Simulation summary

1. zinc-blende Si0.5Ge0.5 (F-43m), vacancy–H defect pair (Vac_Si–H_i), ordered alloy, total magnetic moment 1 μB for q = 0 and 2 μB for q = -1: DD-r2SCAN (remark: the spin is unsure; such values missed their lab check) relaxation energy (charge 0, from the geometry of charge -1) 0.12 eV, Huang Rhys factor (charge 0, from the geometry of charge -1) 12, effective phonon energy (charge 0, along the 0/-1 configuration coordinate) 10 meV, relaxation energy (charge -1, from the geometry of charge 0) 0.13 eV, Huang Rhys factor (charge -1, from the geometry of charge 0) 13, effective phonon energy (charge -1, along the 0/-1 configuration coordinate) 10 meV
2. wurtzite AlN (P63mc), Ca on Al's site next to Zn on Al's site, charge -1, spin 1/2, about Cs symmetry, nucleus: Al with 4 N at 1.88 to 1.90 Å, 3.21 Å from the atom with the most spin: DD-PBE0 on HSE06 geometries (remark: the isotropic part lacks core polarization) isotropic ²⁷Al hyperfine coupling a 1.01 MHz, axial ²⁷Al hyperfine coupling b (A∥ = a + 2b) 0.64 MHz
3. ordered Hf0.5Zr0.5O2 (Pc), Al atom occupying a Hf lattice site, total magnetization (μB): 1 for q = 0, 0 for q = -1: r2SCAN (remark: the same atoms are lower as another defect; the host also self-traps holes; from an extrapolated curve; such barriers missed their lab check, and real ones can be far lower) classical capture barrier from the configuration-coordinate curves (hole capture at charge -1) 0.09 eV, Marcus capture barrier (hole capture at charge -1) 0.12 eV
4. 3C-gallium phosphide, antisite P on the Ga sublattice, total magnetization (μB): 1 for q = +1, 0 for q = 0: r2SCAN (remark: one vibration describes it poorly; such values missed their lab check) effective phonon energy (charge +1, along the +1/0 configuration coordinate) 24 meV, Huang Rhys factor (charge 0, from the geometry of charge +1) 10, effective phonon energy (charge 0, along the +1/0 configuration coordinate) 25 meV
5. anatase cell of 16 TiO2 units with 3 Ta and 1 Li occupying Ti positions, minimum-energy arrangement among those tried, cell and ions relaxed to zero stress, Pmm2, a ≤ b along the undistorted anatase axes: LDA (remark: the same calculation in r2SCAN+rVV10 missed its lab check) soft-mode frequency along a 52 cm-1, soft-mode frequency along b 131 cm-1, soft-mode frequency along c 274 cm-1, soft-mode share of the ionic permittivity along a 0.16, soft-mode share of the ionic permittivity along b 0.27, soft-mode share of the ionic permittivity along c 0.13
6. cubic boron nitride, Co atom occupying a B lattice site, neutral charge state, spin moment 2 μB, defect density 1×10²⁰ cm⁻³: HSE06 (partly with r2SCAN force constants) + T-matrix and Boltzmann transport (remark: the same calculation in r2SCAN missed its lab check; leaves out scattering by the defect's spin or reorientation; rough, as its electronic state depends on the k-points; the force constants are rough) reduction of the lattice thermal conductivity at 300 K 70 %, added thermal resistivity at 300 K 2.5 m K/kW
7. amorphous In-Ga-Zn oxide (In:Ga:Zn = 2:1:2), In atom (bonded to 6 O; 3.68 Å from the defect) at an O vacancy holding one H (charge +1; as H on metal; the missing O was bonded to 2 In and 1 Ga; nearest metals In at 2.0 Å, Ga at 2.0 Å, In at 2.1 Å, Ga at 3.2 Å and Zn at 3.6 Å): r2SCAN (remark: such values missed their lab check, which had only other elements; a learned potential made the glass; includes a lasting rearrangement of the glass) quadrupole coupling C_Q of ¹¹⁵In -298 MHz, field-gradient asymmetry η 0.57
8. α-quartz silica, Ga–Sn defect pair (Ga_Si–Sn_Si), charge 0, spin 1/2, about C1 symmetry, nucleus: O with 1 Si at 1.60 Å and 1 Ga at 1.78 Å, 2.68 Å from the atom with the most spin: HSE06 isotropic ¹⁷O hyperfine coupling a -11.1 MHz, axial ¹⁷O hyperfine coupling b (A∥ = a + 2b) -11.4 MHz, quadrupole coupling eQVzz/h of ¹⁷O -4.55 MHz, field-gradient asymmetry η 0.21, net spin on the atom (in its Voronoi cell) 0.063 electrons, net s spin on the atom (in its PAW sphere) 0.002 electrons
9. Rh (Fm-3m), under a constant hydrostatic pressure of 4 GPa, in tension along [111], other stresses relaxed, stress and strain counted from the hydrostatic state: r2SCAN (remark: run without spin, though a magnetic state lies lower at the highest stress; past the first instability in r2SCAN) transverse strain (along [1-10], at 10% tensile strain) -1.7 %, transverse strain (along [1-10], at 12.5% tensile strain) -2.0 %, transverse strain (along [1-10], at 15% tensile strain) -2.3 %, transverse strain (along [1-10], at 17.5% tensile strain) -2.6 %, transverse strain (along [1-10], at 20% tensile strain) -2.9 %, transverse strain (along [1-10], at 22.5% tensile strain) -3.1 %
10. gas-phase reaction Ir(Me-amd)(CO)2 + CH3OH → IrH(Me-amd)(CH3O)(CO)2, Me-amd: N,N'-dimethylacetamidinate: ωB97M-V//ωB97X-D3(BJ) (remark: this method missed its lab check on transition metals' reaction enthalpies; a species has a lower, rearranged form) reaction enthalpy at 298 K 11.6 kJ/mol, Gibbs energy of reaction at 100 °C and 1 bar 79.5 kJ/mol, Gibbs energy of reaction at 200 °C and 1 bar 97.6 kJ/mol, Gibbs energy of reaction at 300 °C and 1 bar 115.4 kJ/mol, Gibbs energy of reaction at 400 °C and 1 bar 133.0 kJ/mol
11. HCOO overlayer on Ir(100), 1.19 nm² surface supercell: rev-vdW-DF2 (remark: at best metastable in rev-vdW-DF2; a forced packing, past saturation) mean formation energy per adsorbate (11.8 per nm², against H2O(g), CH4(g) and H2(g)) 2.41 eV
12. Ru(0001)-p(2×2)-O (θ = 1/4, hcp sites), N atom (bonded to 2 C and Si, and to Ru of the surface) of intact adsorbed SiH2(NEt2)2, coverage 0.57 × 10¹⁴ cm⁻²: r2SCAN+rVV10 (remark: partly dissociated, with a bond stretched by over 18%; at best metastable, as a reacted form is lower; a bond of the surface opens) shortest bond length N-C 1.48 Å, longest bond length N-C 1.49 Å, bond length N-Si 1.80 Å, bond length N-Ru (to the surface) 2.42 Å, height above the adsorbate-free surface's top heavy atom 1.3 Å
13. Ta4N3 (I4/mmm), interstitial Sn, vacancy-ordered rock-salt structure: r2SCAN (remark: not checked against measurements; the ideal crystal is unstable in this method) solution energy (against bulk Sn) 8.70 eV
14. θ-Al2O3 (C2/m), Mg on Al's site next to N on O's site, in its lowest form at each charge: HSE06 (remark: the supercell may bias an open shell's anisotropy; not checked against measurements) change in formation energy at a hydrostatic volume change of -1.5% (charge +1, Fermi level at the valence band top) 162 meV, change in formation energy at a hydrostatic volume change of +1.5% (charge +1, Fermi level at the valence band top) -166 meV, change in formation energy at -2% biaxial strain in the (001) plane (charge +1, Fermi level at the valence band top) 264 meV, change in formation energy at +2% biaxial strain in the (001) plane (charge +1, Fermi level at the valence band top) -266 meV, change in formation energy at -1% strain under uniaxial stress along [100] (charge +1, Fermi level at the valence band top) -31 meV, change in formation energy at +1% strain under uniaxial stress along [100] (charge +1, Fermi level at the valence band top) 34 meV
15. In2O3 in the amorphous state, O atom (bonded to 4 In; 3.46 Å from the defect) at interstitial H (charge -1; as a hydroxyl; nearest metals In at 2.6 Å, In at 2.7 Å, In at 2.8 Å, In at 3.5 Å and In at 3.6 Å): r2SCAN (remark: such values missed their lab check; a learned potential made the glass; the structure isn't a minimum in HSE06; it may ionize in a larger cell; metals trap two of the electrons, and in HSE06 such forms are almost never as stable as charge +1; includes a lasting rearrangement of the glass) quadrupole coupling C_Q of ¹⁷O 1.15 MHz, field-gradient asymmetry η 0.27
16. the aqueous cleavage of the Si-Cl bond of Si(SiH3)3-Cl (a cluster model of silicon after a halogen's etch) by HF, 1 further explicit water, etchant at 1 mol/L, associative path: PBE0-D3(BJ)/SMD//B3LYP-D4 (remark: this method missed its lab check; the change with temperature is unreliable) log10 of the Eyring rate per bond in s⁻¹ (80 °C, 1 mol/L of etchant) 4.0
17. gaseous Se(NH2)(OtBu), name: amido(tert-butoxo)selenium: ωB97M-V without VV10//ωB97X-D3(BJ) (remark: not checked against measurements) mean static electronic polarizability 13.8 Å³
18. bare, unpassivated (-111) surface of the monoclinic polymorph of HfO2, surface O atom (bonded to 2 Hf, and to S of the adsorbate; 0.2 Å above the adsorbate-free surface's top heavy atom) beside reacted SOCl2 (split into ClOS (on Hf and O) and Cl (on Hf)), coverage 0.76 × 10¹⁴ cm⁻²: r2SCAN+rVV10 (remark: other products may be lower) shortest bond length O-Hf 2.24 Å, longest bond length O-Hf 2.43 Å, bond length O-S (to the adsorbate) 1.53 Å
19. amorphous gallium zinc oxide with an atomic Ga:Zn ratio of 2:1, Ga atom (with a share of the trapped electrons; neighbours O at 1.94, 1.94 and 2.23 Å; H at 1.76 Å; nearest metal Ga at 2.50 Å; 1.74 Å from the defect) at an O vacancy with one H 3.0 Å away (charge -1; as H on metal; the missing O was bonded to 2 Ga and 2 Zn; the metals nearest to the vacant site are Ga at 1.1 Å, Ga at 1.7 Å, Zn at 2.5 Å, Ga at 3.2 Å and Zn at 3.4 Å): r2SCAN ΔSCF (remark: not checked against measurements; a learned potential made the glass; metals trap two of the electrons; includes a lasting rearrangement of the glass; without the cell's charged background, about 0.2 eV higher per unit of positive charge) core-level Ga 2p binding-energy shift (relative to its element's mean in the defect-free film) -0.44 eV
20. m-zirconium dioxide, Cl atom occupying an O lattice site, on O bonded to 3 Zr at 2.09 Å on average, magnetization 1 μB per cell at charge +2 and 0 μB per cell at charge +1: DD-r2SCAN (remark: one charge is never the lowest (negative U); the host also self-traps holes; from an extrapolated curve; such barriers missed their lab check, and real ones can be far lower) classical capture barrier from the configuration-coordinate curves (hole capture at charge +1) 0.04 eV, Marcus capture barrier (hole capture at charge +1) 0.05 eV
21. A-lanthana, Cr atom occupying a La lattice site, charge -1, spin 2, about C1 symmetry, nucleus: O with 3 La at 2.27 to 2.34 Å, 3.29 Å from the atom with the most spin: PBEsol on HSE06 geometries isotropic ¹⁷O hyperfine coupling a -1.67 MHz, axial ¹⁷O hyperfine coupling b (A∥ = a + 2b) -0.46 MHz, quadrupole coupling eQVzz/h of ¹⁷O 1.08 MHz, net spin on the atom (in its Voronoi cell) 0.017 electrons
22. zinc-blende ZnS, H in an interstitial position: r2SCAN with HSE06 band edges zero phonon line (hole capture at charge -1) 1.72 eV, relaxation energy (hole capture at charge -1) 0.73 eV, mean phonon energy (hole capture at charge -1) 20 meV, lower bound on the Huang Rhys factor (hole capture at charge -1) 35.6, classical barrier to nonradiative capture (hole capture at charge -1) 0.34 eV, emission width at 300 K (hole capture at charge -1) 0.47 eV
23. pristine (0001) face of beta-Si3N4, band of the N-C stretch of CH3 bonded to N (mixed with the N-C stretch of CH2 bonded to C and N; the higher in wavenumber of 2 such; one mode per cell) at the reacting site after the step Hf(NEtMe)4 → Hf(NEtMe)3* + NEtMe*, 1.5 nm² supercell: PBEsol (remark: not checked against measurements; the product may have lower forms; rough, from few k-points) infrared intensity (per cell, summed over both in-plane directions) 100 km/mol
24. amorphous In-Ga-Zn oxide (In:Ga:Zn = 5:1:3), O atom (neighbours Zn at 1.99 Å (which has 3 O), In at 2.13 Å (5 O), In at 2.25 Å (6 O), In at 2.41 Å (5 O); 2.51 Å from the defect) at an O vacancy (charge 0; the missing O was bonded to 2 In and 2 Zn; nearest metals Zn at 1.6 Å, Zn at 1.7 Å, In at 2.0 Å, In at 2.3 Å and Ga at 3.3 Å), 1 eV broadening, energy scale calibrated to ZnO's measured peak: LAK with a full core hole on r2SCAN geometries (remark: such values missed their lab check; a learned potential made the glass; the structure isn't a minimum in HSE06) onset of the O K-edge absorption (where the cross-section reaches 0.25 Mb) 530.65 eV, centroid of the O K-edge absorption (over 528 to 548 eV) 538.11 eV, peak energy of the O K-edge absorption (1st of 2 peaks) 532.9 eV, peak energy of the O K-edge absorption (2nd of 2 peaks) 537.9 eV